Simulation summary

According to PW6B95-D3(BJ)//ωB97X-D3(BJ), the gas-phase protolysis WH2Cp2 + HCOOH → WH2(HCOO)Cp + CpH (remark: the same calculation in ωB97M-V missed its lab check on activation energies; the saddle lies below the separated products) has an activation enthalpy at 298 K (from separated reactants, singlet path) of 125.9 kJ/mol.